Calculated properties

Cu2TiW (space group No. 123)
functional: GGA-PBEsol
density: 10.95 g/cm³
mean distance to the nearest neighbour: 2.677 Å
lattice constant a: 2.684 Å
lattice constant c: 7.553 Å
mean distance from the Cu site to its 13 nearest neighbours: 2.764 Å

Bi2MnSe4, nanosheet
functional: HSE
calculated band gap: 1.42 eV

CoAsO3 (space group R3c)
functional: GGA-PBEsol
lattice constant a: 5.243 Å
lattice constant c: 13.06 Å
density: 5.830 g/cm³
mean distance to the nearest neighbour: 1.906 Å
shortest distance from O to its first shell of neighbours: 1.896 Å
longest distance from O to its first shell of neighbours: 1.948 Å

Mo2Ru (space group No. 225), cell parameters taken from Mo2Co
functional: LDA
calculated band gap: 0.00 eV